Calculated properties

Calculations on the gas-phase dissociation In(OMe) → In + OCH3 with ωB97M-V//ωB97X-D3(BJ) (remark: not checked against measurements) yield a 0 K bond dissociation energy of 3.35 eV.
Calculations on a shorted metal-ferroelectric-metal structure of Pca2_1 Hf₀.₅Zr₀.₅O₂(001) with W(110) as top and bottom electrodes (8 cation planes thick, ordered alloy, bcc W strained to fit the film, abrupt single-domain model, polarization counted from cubic fluorite, with Ta in place of all the outermost cations and 1/2 O added for each outermost cation at its top interface, polarized toward the top interface) with r²SCAN+rVV10 (remark: not checked against measurements) yield a top-contact Schottky barrier for electrons minus that of the stoichiometric contact of -0.70 eV.
Calculations on ion-pair production in the gas phase (e + GeFI₂ → GeFI⁺ + I⁻ + e) with r²SCAN-D4//ωB97X-D3(BJ) (remark: not checked against measurements) yield a reaction threshold energy from thermochemistry at 0 K of 7.48 eV.
With HSE06-D3(BJ)//r²SCAN+rVV10, we obtain for the reaction FC6H4NH2 → C6H5FN* + H* (by N-H scission, opening one of the surface's Si-O bonds) on amorphous SiO₂ surface bearing 4.1 OH groups per nm² (supercell area of 1.45 nm²) (remark: not checked against measurements; one patch of a glass that a learned potential made; the slab has a lower form) an energy change from isolated reactants to adsorbed products, surface annealed of -0.47 eV.
Calculations on the reaction Ni(tmeda)Cl2* + SiCl3* → Ni(tmeda)Cl* + SiCl4* on Si-terminated NiSi2(111) (tmeda: tetramethylethylenediamine) with r²SCAN+rVV10//rev-vdW-DF2 (remark: the same calculation in rev-vdW-DF2 missed its lab check; close to its periodic image, so may depend on the cell's size; the path may rise further; only an estimate, as no saddle converged) yield an E_act vs. separately adsorbed reactants of 0.62 eV.
Calculations on the Σ9 (114)[1-10] symmetric tilt grain boundary in rock-salt HfN with LDA + Landauer transport (remark: the same calculation in r2SCAN missed its lab check on pure metals' clean boundaries; its magnetic state is unsure) yield a RA of 2.22 fΩ m², an average reflection probability R of 71.2 % and a G/A (Landauer) of 0.3211 ×10¹⁵ S/m².
With rev-vdW-DF2, we obtain for the band of the antisymmetric Si-H stretch of SiH2 bonded to Cl and Ge (one mode per cell) at the reacting site after the step SiH2Cl2(g) → SiH2Cl* + Cl* (at the two atoms of one dimer (bare Si and bare Ge)) on H/Si(001)-(2×1) (fully covered apart from the reacting sites) (simulation cell of 2.4 nm²) (remark: not checked against measurements; the product may have lower forms) an integrated IR absorption intensity per cell, polarised along the surface normal of 0.0 km/mol.
With PBE0-D3(BJ)/SMD//B3LYP-D4, we obtain for the Si–O bond-breaking reaction of the SiO₂ model cluster Si(OH)₃-OSi(OH)₃ with HF and AcOH in water (3 additional explicit water molecules, 1 M preassociated etchant, associative pathway) (remark: this method missed its lab check) a free energy of the pre-reaction complex with respect to the isolated reactants at 25 °C of 0.3 kJ/mol, a Gibbs free energy change at 25 °C from the separated reactants to transition state 1 (Si-F bond-forming step) of 48.6 kJ/mol, a relative free energy ΔG of the adduct IM1 at 25 °C (separated reactants taken as zero) of 25.4 kJ/mol, a relative Gibbs energy of TS2 (hydrogen transfer, 25 °C, separated reactants as zero) of 34.6 kJ/mol, a Gibbs energy ΔG of the 2nd intermediate (addition complex) relative to the infinitely separated reactants at 25 °C of 31.0 kJ/mol and a G(TS3, Si-O breaking) − ΣG(isolated reactants) at 25 °C of 40.6 kJ/mol.
With r²SCAN+rVV10, we obtain for Ti-doped polar orthorhombic Hf₀.₅Zr₀.₅O₂ (Pca2₁) with Ti on 6.25% of cation sites ((111) thin film under -1% biaxial strain, one quasirandom Hf₁₅Zr₁₅Ti₂O₆₄ supercell) a CN_eff(Ti) of 6.1, an average bond distance of Ti to its bonded neighbors of 2.021 Å, a CN_eff(Hf) of 6.8, an average bond distance of Hf to its bonded neighbors of 2.124 Å, a CN_eff(Zr) of 6.8 and an average bond distance of Zr to its bonded neighbors of 2.136 Å.
With GGA-PBEsol, we obtain for polar orthorhombic (Pca21) HfO2 with Er on 6.25% of the cation sites and compensating vacancies on 1.56% of the O sites ((001) film at -2% biaxial strain, one quasi-random Hf30Er2O63 cell, single domain, axis 1 the long one and 3 along the polarization as counted from fluorite) (remark: not checked against measurements) a stiffness matrix element C11 of 433 GPa, a stiffness matrix element C22 of 390 GPa, a stiffness matrix element C33 of 411 GPa, a stiffness matrix element C23 of 147 GPa, a stiffness matrix element C13 of 143 GPa and a stiffness matrix element C12 of 195 GPa.
With LAK + Boltzmann transport with a constant mean free path, we obtain for TiP-type HfP (r2SCAN-relaxed structure) (remark: not checked against measurements) an orbital magnetoresistance with the field perpendicular to the current (three-axis average, field × mean free path = 100 T nm) of 4.3 %, an orbital magnetoresistance with the field perpendicular to the current (three-axis average, field × mean free path = 1000 T nm) of 110 %, an orbital magnetoresistance with field parallel to current (average of three axes, B times mean free path = 100 T nm) of 2.4 % and an orbital magnetoresistance with field parallel to current (average of three axes, B times mean free path = 1000 T nm) of 37 %.
Calculations on the reaction Hf(NMe2)4 → Hf(NMe2)3* + NMe2* (Hf(NMe2)4 = tetrakis(dimethylamido)hafnium) at a full inhibitor layer of trimethoxy(propyl)silane (bound by Si(nPr)(OMe)3 → SiC6H15O3* + ½ H2; 1.9 per nm²) on pristine Ru(0001) (1.57 nm² supercell, gas pressure 10 Pa) with transition-state theory on optB88-vdW//r²SCAN+rVV10 (remark: not checked against measurements; from a constrained structure, not a true saddle; with estimated vibrations) yield a log k (base 10, k in s⁻¹) for the surface reaction from the adsorbed state at 250 °C of -16.8.
With DD-PBE0, we obtain for a water interstitial (H2O or 2 OH) in amorphous In-Ga-Zn oxide of atomic ratio In:Ga:Zn = 5:1:6 (at a site beside a void where it rests at charge 0 as two hydroxyls, with O bonded to In at 2.18 Å, In at 2.29 Å, In at 2.34 Å, and O bonded to Zn at 1.98 Å, In at 2.18 Å) (remark: a learned potential made the glass; not checked against measurements, and a related check on crystals missed; one site in one model; includes a lasting rearrangement of the glass) an energy change on splitting the molecule into two hydroxyl groups of -0.42 eV.
With transition-state theory on r²SCAN+rVV10, we obtain for the reaction Si-CH3 + H2 → Si-H + CH4 of one molecule with one Si-CH3 bond in organosilica glass (SiCOH) with equimolar CH3 and Si (model composition Si₂₂C₂₂O₃₃H₆₆) (attack at the Si of one SiO3C1 unit, 1.85 Å bond picked for low final-state energy, leaving C attached to 3 H and 1 Si at 110°, 110° and 113° to this bond) (remark: not checked against measurements; the glass is a bond-switching model; other bonds change too; may be several orders of magnitude too high; no tunnelling or back reaction) a lg k at 25 °C (rate constant k in s⁻¹, reactant molecule already beside the bond) of -40.1 and a base-10 logarithm of the per-bond reaction rate in s⁻¹ under equilibrium with the gas phase (p = 1 bar, T = 25 °C) of -46.6.
With rev-vdW-DF2, we obtain for MoO(NH)Cl₃* on the Mo/N-terminated β-Mo₂N(001) surface a shortest bond from adsorbate Mo to surface Mo of 2.77 Å, a nearest-neighbour Cl_ads–Mo_surf distance of 2.42 Å, a nearest-neighbour N_ads–Mo_surf distance of 1.95 Å, a nearest-neighbour O_ads–Mo_surf distance of 1.98 Å, a largest Mo-Cl bond length inside the adsorbate of 2.62 Å and a length of the Mo–N bond in the adsorbed state of 1.92 Å.
Calculations on the reaction Al(CH3)2Cl* → Al(CH3)2* + Cl* on Al-terminated RuAl(100) with optB88-vdW//rev-vdW-DF2 (remark: the same calculation in rev-vdW-DF2 missed its lab check; the top lies below the separated reactants or products) yield an activation energy (E_a) relative to the adsorbed reactant state of 0.51 eV and an energy of the activated complex relative to the reactant in the gas phase of -1.28 eV.